With GGA-PBEsol, we obtain for monoclinic Zr4Ta2Si3C2 [C2, monoclinic] a v_t (polycrystal) of 2.519 km s⁻¹ and a Debye temperature (elastic) of 330.2 K.

Calculations on Sr2BaCa3N2Sb2 [Fmmm] with PET-OMat-S (machine-learned potential) yield a v_t (polycrystal) of 2.992 km s⁻¹ and a Debye temperature (elastic) of 328.0 K.

With PET-OMAD-S (machine-learned potential), we obtain for tetragonal TaTi3Mo2Pt2 [I4mm, tetragonal] a v_t (polycrystal) of 2.294 km s⁻¹ and a Debye temperature (elastic) of 307.6 K.

With PET-OMat-S (machine-learned potential), we obtain for rhombohedral SiGe7N16 [R-3, rhombohedral] a v_t (polycrystal) of 6.237 km s⁻¹ and a Debye temperature (elastic) of 990.5 K.

Calculations on Ta2MoW2CrN6 [C2/m] with PET-OMat-S (machine-learned potential) yield a v_t (polycrystal) of 4.006 km s⁻¹ and a Debye temperature (elastic) of 612.2 K.

Calculations on CdSiSbAs [I212121] with r²SCAN yield a v_t (polycrystal) of 2.368 km s⁻¹ and a Debye temperature (elastic) of 261.8 K.

Calculations on monoclinic CdTaNbO6 [Cm, monoclinic] with MACE-MPA-0 (machine-learned potential) yield a v_t (polycrystal) of 2.598 km s⁻¹ and a Debye temperature (elastic) of 359.7 K.

With PET-MAD-S 1.6 (machine-learned potential), we obtain for Ti3AlCu12 [Fmm2] a v_t (polycrystal) of 2.638 km s⁻¹ and a Debye temperature (elastic) of 379.4 K.

With SevenNet-l3i5 (machine-learned potential), we obtain for monoclinic Sc8Pd4AgHgIn2 [P2/m, monoclinic] a v_t (polycrystal) of 1.435 km s⁻¹ and a Debye temperature (elastic) of 178.3 K.

With SevenNet-l3i5 (machine-learned potential), we obtain for Mg2Pd5Ag3Au2 [Cm] a v_t (polycrystal) of 1.803 km s⁻¹ and a Debye temperature (elastic) of 236.5 K.

With PET-OMAD-S (machine-learned potential), we obtain for Sc8AlInSe2S4 [C2/m] a v_t (polycrystal) of 3.131 km s⁻¹ and a Debye temperature (elastic) of 389.1 K.

With GGA-PBEsol, we obtain for orthorhombic CuTa2O6 [Imm2, orthorhombic] a v_t (polycrystal) of 3.312 km s⁻¹ and a Debye temperature (elastic) of 479.6 K.

Calculations on InGa2BNP3 [P1] with r²SCAN yield a v_t (polycrystal) of 3.782 km s⁻¹ and a Debye temperature (elastic) of 490.4 K.

With MACE-MPA-0 (machine-learned potential), we obtain for IrRu3O8 [R-3] a v_t (polycrystal) of 3.683 km s⁻¹ and a Debye temperature (elastic) of 568.1 K.

Calculations on orthorhombic Mg4NiRhCo2Sb4 [I222, orthorhombic] with MACE-MPA-0 (machine-learned potential) yield a v_t (polycrystal) of 1.967 km s⁻¹ and a Debye temperature (elastic) of 247.2 K.

With SevenNet-l3i5 (machine-learned potential), we obtain for Cu2AlGaO4 [Imm2] a v_t (polycrystal) of 3.353 km s⁻¹ and a Debye temperature (elastic) of 506.6 K.

With PET-OMat-S (machine-learned potential), we obtain for Cd10S2Te3Se5 [Pm] a v_t (polycrystal) of 1.676 km s⁻¹ and a Debye temperature (elastic) of 178.5 K.

Calculations on monoclinic Ni5Pd3Au6Al2 [C2, monoclinic] with PET-OMat-S (machine-learned potential) yield a v_t (polycrystal) of 1.731 km s⁻¹ and a Debye temperature (elastic) of 237.9 K.

With PET-MAD-S 1.6+D3(BJ) (machine-learned potential), we obtain for monoclinic CsHg2TlTe2Se2 [C2, monoclinic] a v_t (polycrystal) of 1.051 km s⁻¹ and a Debye temperature (elastic) of 104.1 K.

Calculations on cubic Hf4Zr4Mo3WIr4 [P-43m, cubic] with PET-MAD-S 1.6 (machine-learned potential) yield a v_t (polycrystal) of 2.257 km s⁻¹ and a Debye temperature (elastic) of 287.9 K.

With PET-OMAD-S (machine-learned potential), we obtain for tetragonal Cd4SnGe3As8 [I-4m2, tetragonal] a v_t (polycrystal) of 2.034 km s⁻¹ and a Debye temperature (elastic) of 229.3 K.

Calculations on trigonal Ba3Nb2SnO9 [P-3m1, trigonal] with SevenNet-0 (machine-learned potential) yield a v_t (polycrystal) of 3.264 km s⁻¹ and a Debye temperature (elastic) of 441.4 K.

Calculations on monoclinic Ti6AsPO [Cm, monoclinic] with MACE-MPA-0 (machine-learned potential) yield a v_t (polycrystal) of 3.724 km s⁻¹ and a Debye temperature (elastic) of 512.6 K.

With PET-OMat-S (machine-learned potential), we obtain for orthorhombic MoCu2Ru2Ni3 [Pmm2, orthorhombic] a v_t (polycrystal) of 2.570 km s⁻¹ and a Debye temperature (elastic) of 370.5 K.

With PET-OMat-S (machine-learned potential), we obtain for Cd3ZnTeSe3 [Cm] a v_t (polycrystal) of 1.796 km s⁻¹ and a Debye temperature (elastic) of 193.5 K.